{"formula": "ordered Si₀.₅Ge₀.₅", "sg": "P6₃/mmc, No. 194", "xc": "DFT-PBEsol", "electronic DOS in a window of about ±0.2 eV centered on the Fermi energy [states/eV per atom]": 0.340, "mean magnitude of the group velocity on the Fermi surface [10⁵ m/s]": 11.95}
{"formula": "ordered VS₀.₅Se₁.₅", "sg": "P3m1, No. 156", "case": "+1% (0001) biaxial strain", "xc": "r2SCAN+rVV10", "electronic DOS in a window of about ±0.2 eV centered on the Fermi energy [states/eV per atom]": 0.154, "spin polarization around the Fermi energy [%]": -27.45, "largest atomic spin magnetic moment [μB]": 1.082}